First-principles data

- PdPtTe2 (Pmmm), uniaxial strain ε = +3% along [001]: PBEsol density of states N(E) averaged over approximately EF ± 0.2 eV 0.233 states/eV per atom, average Fermi velocity 4.477 10⁵ m/s, elastic strain energy 4.464 meV per atom
- Pb3SnTi2O9 (Pmm2), under biaxial strain of +3.6% in the (010) plane, other dimensions fixed: PET-OMat-S (machine-learned potential) elastic strain energy 15.96 meV per atom, mean in-plane normal stress in the tension-positive convention 4.362 GPa
- ScAlAs2 (Pnma): PBEsol density of states N(E) averaged over approximately EF ± 0.4 eV 0.200 states/eV per atom, E − E(P4/mmm) 16.60 meV per atom
- PbCd2SeTe2 (Cm): SevenNet-0 (machine-learned potential) (remark: without LO-TO splitting) ω_max(Γ) 158 1/cm
- Au3Cu5In8 (P-3m1): SevenNet-0 (machine-learned potential) wavenumber of the lowest-lying optical phonon at the Brillouin zone centre (negative if imaginary) 22.05 1/cm
- Nb3Te4 (P6_3/m), under uniaxial strain of -3% in the [1-100] direction, other dimensions fixed: PBE calculated Eg 0.0 eV [lab value: unstrained Nb3Te4 (Nb3Te4 type, P63/m): band gap 0 eV (a metal, no gap)]
- ordered Hf0.5Zr0.5O2 (P2_1): PBE cell parameter a 5.175 Å, cell parameter along the b axis 5.228 Å, unit-cell parameter c 5.365 Å, crystallographic density Dx 7.747 g/cm³, average nearest-neighbour interatomic distance 2.091 Å, lattice angle β of the conventional cell 99.66 °
- FeNiSi2 (P2_1), -1.5% (001) biaxial strain: WC calculated Eg 0.0 eV
- ordered WS1.5Se0.5, 2D sheet, uniaxial Δa/a0 = +4% at fixed transverse dimensions, with a the shortest lattice vector: GFN1-xTB (tight binding) elastic strain energy 15.45 meV per atom, uniaxial stress (tension positive) 3.904 N/m
- BiSbTe3, 2D sheet, under an in-plane biaxial strain of +3%: SCAN ionization potential 5.4 eV
- Mn3CuZn4 (Im-3m), -3% (111) biaxial strain: PBE density of states N(E) averaged over approximately EF ± 0.4 eV 0.521 states/eV per atom, largest local magnetic moment (spin contribution) 3.095 Bohr magnetons, elastic strain energy 24.02 meV per atom
- PbBiSbTe4 (I-4m2), pressure: 2 GPa: r²SCAN V/N 34 Å³ per atom
- MgZn5O6 (P-3m1), -1% uniaxial strain along [11-20]: PET-OMAD-S (machine-learned potential) V/N 10 Å³ per atom
- AuCoAs (P-62m), pressure: 7.5 GPa: PBE magnetic moment per atom 0.3 μB per atom
- In5Ga3Te3Se5 (Cm): LDA V/N 29 Å³ per atom
- rock-salt MgO, pressure: 5 GPa: PBE calculated lowest direct bandgap 4.811 eV [lab value: MgO (magnesia, Fm-3m) at ambient pressure: band gap 7.8 eV]